Computed values

Q: What does HSE give for In6Al2P5As3 (#1)?
A: The calculated max. energy gap near E_F is 1.442 eV and the calculated E_LUMO − E_HOMO is 1.442 eV.

Task: estimate the r2SCAN+rVV10 result for a Mn_Ti center in TiAl2 (#194) (1 in 12).
Answer: mean density of states in a window of roughly ±0.4 eV centred on E_F 0.411 states/eV per atom, spin polarization around the Fermi energy 3.22 %, total spin moment m_s of the cell 2.123 μ_B and maximum site-projected spin moment 3.827 μ_B